- SrCu2SiS4 in I-42m, (100) surface, 12.3 Å film: DFT (r2SCAN) γ_surf 0.4 J m⁻²
- (001)-oriented Ti2Ni3 surface in Cmcm, 6.4 Å film: DFT-PBEsol γ_surf 2.1 J m⁻²
- (100)-oriented Zr4NiGe surface in I422, 13.0 Å film: DFT (r2SCAN) γ_surf 2.1 J m⁻²
- (110)-oriented NbRu2RhAl2 surface in P4mm, 8.6 Å film: DFT-PBEsol γ_surf 2.3 J m⁻²
- (100)-oriented ZnSiO3 surface in Pnma, 9.8 Å film: r²SCAN+rVV10 γ_surf 1.5 J m⁻²
- HfZrRuCo in F-43m, (110) surface, 9.0 Å film: DFT-PBEsol γ_surf 2.0 J m⁻²
- Mg3Y3Pd2Au in P-62m, (10-10) surface, 19.3 Å film: mBEEF (remark: doubtful: it includes the strain energy of another functional's geometry) γ_surf 1.2 J m⁻²
- RuRh in P-3m1, (10-11) surface, 9.0 Å film: hybrid DFT (HSE06) (remark: doubtful: it includes the strain energy of another functional's geometry) γ_surf 3.2 J m⁻²